Calculated properties

Formula; Theory; Br-H distance (broken bond, in the product) [Å]; Br-H Mayer bond order (broken bond, in the product); Ru-Br distance (new bond in the product) [Å]; Ru-Br Mayer bond order (new bond in the product); Ru-H distance (new bond in the product) [Å]; Ru-H Mayer bond order (new bond in the product)
the gas-phase oxidative addition Ru(CO)4 + HBr → RuHBr(CO)4; ωB97X-D3(BJ); 2.93; 0.00; 2.53; 0.79; 1.61; 0.84